triclinic ordered LaFeSi₀.₅Ge₁.₅ in P1, No. 1 by r2SCAN+rVV10 → density of states within about 0.4 eV of the Fermi energy 0.537 states/eV per atom
trigonal Zr₃S₂Se₂Te₂ in P3m1, No. 156, P3m1 ordering, 16% unlike pairs by mBEEF → density of states within about 0.4 eV of the Fermi energy 0.458 states/eV per atom
orthorhombic Zr₃Ni₄Ge₄ in Immm, No. 71 by SOGGA → density of states within about 0.4 eV of the Fermi energy 0.446 states/eV per atom
orthorhombic Cu₃SbSe₄ in Fmm2, No. 42 by HSE06 → density of states within about 0.4 eV of the Fermi energy 0.114 states/eV per atom
tetragonal Ni₂AgPb in I4/mmm, No. 139 by PBEsol → density of states within about 0.4 eV of the Fermi energy 0.638 states/eV per atom, relative energy E_rel (reference: I4/mmm structure) 0.65 meV per atom
Y₂Mo₂O₇ pyrochlore, at 15 gigapascals by PBEsol → density of states within about 0.4 eV of the Fermi energy 0.334 states/eV per atom, spin polarization near the Fermi level 64.00 %, max. atomic spin moment ms 1.650 μB
WTiCrC3 in P-6m2, P-6m2 order with 14% unlike pairs by r²SCAN → density of states within about 0.4 eV of the Fermi energy 0.464 states/eV per atom, spin polarization near the Fermi level 18.83 %, max. atomic spin moment ms 0.448 μB, relative energy vs. P3m1 ordering -0.274 meV per atom
tetragonal Ti₂MnFe in P4/mmm, No. 123, P4/mmm ordering, 67% unlike pairs by LDA → density of states within about 0.4 eV of the Fermi energy 0.799 states/eV per atom, max. atomic spin moment ms 0.000 μB
hexagonal Ta₃ReS₈ in P6̄m2, No. 187, +4.5% biaxial strain in (0001), no Poisson relaxation by LDA → density of states within about 0.4 eV of the Fermi energy 0.638 states/eV per atom
monoclinic Cd₅Al₂ in C2/c, No. 15 by LDA (remark: doubtful) → density of states within about 0.4 eV of the Fermi energy 0.361 states/eV per atom
monoclinic Ba₃Cu₄Sb₄ in C2/m, No. 12, at 8 gigapascals by BEEF-vdW → density of states within about 0.4 eV of the Fermi energy 0.241 states/eV per atom
tetragonal La₂CoIn₈ in P4/mmm, No. 123 by PBEsol → density of states within about 0.4 eV of the Fermi energy 0.477 states/eV per atom, Hill shear modulus 38.28 GPa, Young's modulus (Voigt–Reuss–Hill average) 96.41 GPa, elastic constant C11 118.4 GPa, elastic constant C12 41.50 GPa, elastic constant C13 40.97 GPa
trigonal ZrSn₃S₇Te in P3m1, No. 156, uniaxial [11̄00] strain of +1.6%, laterally clamped by HSE06 → density of states within about 0.4 eV of the Fermi energy 0.108 states/eV per atom
MnCo5Zn6 in Cmmm by optPBE-vdW → density of states within about 0.4 eV of the Fermi energy 0.986 states/eV per atom, spin polarization near the Fermi level -45.55 %, max. atomic spin moment ms 3.125 μB
cubic SrMnSn₃ in Pm3̄m, No. 221 by LDA (remark: not the ground state) → density of states within about 0.4 eV of the Fermi energy 0.937 states/eV per atom, max. atomic spin moment ms 2.285 μB
cubic Cu₃IrAl₈ in Pm3̄m, No. 221 by LDA → density of states within about 0.4 eV of the Fermi energy 0.393 states/eV per atom
Mg2GdAg in I4/mmm by PBEsol → density of states within about 0.4 eV of the Fermi energy 1.187 states/eV per atom, max. atomic spin moment ms 7.174 μB
monoclinic Pd₈Sn₂Bi in C2/m, No. 12, [100] axis strained uniaxially by +0.8% by r²SCAN → density of states within about 0.4 eV of the Fermi energy 0.423 states/eV per atom, E_strained − E_unstrained 0.219 meV per atom, σ_uniaxial (tensile > 0) 0.566 GPa
orthorhombic CaCu₂O₃ in Pmmn, No. 59, [100] axis strained uniaxially by +1.5% by SG4 → density of states within about 0.4 eV of the Fermi energy 0.290 states/eV per atom, E_strained − E_unstrained 1.150 meV per atom, σ_uniaxial (tensile > 0) 2.166 GPa
trigonal TaMo₃S₇Se in P3m1, No. 156 by r2SCAN+D3(BJ) → density of states within about 0.4 eV of the Fermi energy 0.183 states/eV per atom
monoclinic Lu₃ZrRu₄ in C2/m, No. 12 by HSE06 → density of states within about 0.4 eV of the Fermi energy 0.452 states/eV per atom
orthorhombic Ag₂Zn₅Al in Pbam, No. 55, +3% biaxial strain parallel to (010) by r²SCAN → density of states within about 0.4 eV of the Fermi energy 0.281 states/eV per atom, ⟨σ∥⟩ (tension positive) 3.751 GPa
tetragonal Hf₂MoCo₆Al₃ in P4/mmm, No. 123, +3.6% biaxial strain parallel to (001) by BEEF-vdW → density of states within about 0.4 eV of the Fermi energy 0.652 states/eV per atom, spin polarization near the Fermi level 7.20 %, max. atomic spin moment ms 1.192 μB
monoclinic PbAs in C2/m, No. 12, uniaxial [001] strain of -4.5%, laterally clamped by r2SCAN+rVV10 → density of states within about 0.4 eV of the Fermi energy 0.175 states/eV per atom, E_strained − E_unstrained 16.13 meV per atom, σ_uniaxial (tensile > 0) -4.156 GPa
trigonal Nb₂MoO₆ in P3, No. 143 by r2SCAN-L → density of states within about 0.4 eV of the Fermi energy 0.559 states/eV per atom
tetragonal Zr₈CoNiGa₂ in P422, No. 89 by HSE06 → density of states within about 0.4 eV of the Fermi energy 0.933 states/eV per atom
orthorhombic Nb₃WPt₈ in Immm, No. 71 by HSE12s → density of states within about 0.4 eV of the Fermi energy 0.341 states/eV per atom
orthorhombic Zr₂MnCu in Immm, No. 71, +1.5% biaxial strain parallel to (001) by SG4 → density of states within about 0.4 eV of the Fermi energy 0.912 states/eV per atom, E_strained − E_unstrained 4.079 meV per atom, ⟨σ∥⟩ (tension positive) 2.975 GPa
orthorhombic Fe₄Co₃MnB₄ in Amm2, No. 38 by r²SCAN → density of states within about 0.4 eV of the Fermi energy 0.551 states/eV per atom, spin polarization near the Fermi level -49.74 %, max. atomic spin moment ms 3.040 μB
Ta7Cu6 in R-3m by LDA → density of states within about 0.4 eV of the Fermi energy 0.780 states/eV per atom
Hf3TaSiGe in Aem2 by TPSS → density of states within about 0.4 eV of the Fermi energy 0.413 states/eV per atom
tetragonal MgRuAgIn in P4̄2m, No. 111 by SCAN+rVV10 → density of states within about 0.4 eV of the Fermi energy 0.384 states/eV per atom